| formula | symmetry | functional | result |
|---|---|---|---|
| orthorhombic NiPd3Cu2 | Cmmm, no. 65 | r²SCAN | mean Bader charge on nickel atoms 0.39 e; mean Bader charge on palladium atoms -0.29 e; mean Bader charge on copper atoms 0.24 e |
| hexagonal La3FeGa5 | P-62m, no. 189 | r²SCAN | mean Bader charge on lanthanum atoms 1.30 e; mean Bader charge on iron atoms -0.33 e; mean Bader charge on gallium atoms -0.72 e |
| orthorhombic Zr3IrAl3 | Cmcm, no. 63 | r²SCAN | mean Bader charge on iridium atoms -3.37 e; mean Bader charge on aluminum atoms -0.10 e |
| orthorhombic CrNi5 | Amm2, no. 38 | r²SCAN | mean Bader charge on chromium atoms 0.70 e; mean Bader charge on nickel atoms -0.14 e |
| C38H32Cl4Si2 | P-1 | r²SCAN+rVV10 | mean Bader charge on carbon atoms -0.15 e; mean Bader charge on hydrogen atoms 0.03 e |
| K2PtCl6-type Rb2RuCl6 | - | r²SCAN+rVV10 | mean Bader charge on rubidium atoms 0.88 e; mean Bader charge on ruthenium atoms 1.42 e; mean Bader charge on chlorine atoms -0.53 e |
| Rb2KEuCl6 | R-3m | r²SCAN+rVV10 | mean Bader charge on rubidium atoms 0.90 e; mean Bader charge on potassium atoms 0.85 e; mean Bader charge on europium atoms 2.00 e; mean Bader charge on chlorine atoms -0.78 e |
| La3ScMg | C2/m | r²SCAN | mean Bader charge on lanthanum atoms 0.07 e; mean Bader charge on scandium atoms 0.25 e; mean Bader charge on magnesium atoms -0.46 e |